Simulation summary

RPBE run on Mg7Hg2 (P-3m1), (11-20) surface (remark: on (11−20), O nearest to Mg, H to Hg) finished: barrier to splitting gaseous H2O in RPBE = 0.16 eV, barrier to splitting adsorbed H2O in RPBE = 0.53 eV, transition-state energy for splitting H2O in RPBE = 0.16 eV
RPBE run on (210)-oriented TiPtSi surface (Pnma, orthorhombic) (remark: on (210), with the saddle 0.12 eV below the gas) finished: barrier to splitting gaseous H2O in RPBE = 0.00 eV
RPBE run on (131)-oriented Ti5WC6 surface (C2/m, monoclinic) (remark: on (131), O next to Ti, H to C and Ti) finished: barrier to splitting gaseous H2O in RPBE = 0.25 eV, barrier to splitting adsorbed H2O in RPBE = 0.51 eV, transition-state energy for splitting H2O in RPBE = 0.25 eV
RPBE run on (10-11)-oriented AlB2-type TaB2 surface (P6/mmm, hexagonal) (remark: on (10−11), O next to Ta, H to B and Ta) finished: barrier to splitting gaseous H2O in RPBE = 0.28 eV, barrier to splitting adsorbed H2O in RPBE = 0.70 eV, transition-state energy for splitting H2O in RPBE = 0.28 eV, energy of H2O's fragments side by side in RPBE = -0.45 eV